[DFT-r2SCAN] InBP2, thin film exposing the (11-20) face, approximately 7 Å thick, indexed in the unit cell of the ordered structure: valence band maximum below the vacuum level = 5.01 eV
[DFT-PBEsol] A-type Y2O3, (11-20) slab, 5.5 Å thin film: surface energy = 1.63 J/m²; vs experiment: Y2O3 (cubic, Ia-3): mean surface energy 1.66 J/m² (surface enthalpy)
[DFT-r2SCAN] orthorhombic TiZr2HfO8 (C222, no. 21), neutral hafnium antisite on the zirconium site, 36-atom supercell, referenced to the pure elements (remark: doubtful): E_form = -0.21 eV
[HSE06@PBE] Ca2NF (R-3m), (11-20) surface, 3.5 Å film: valence band maximum below the vacuum level = 3.29 eV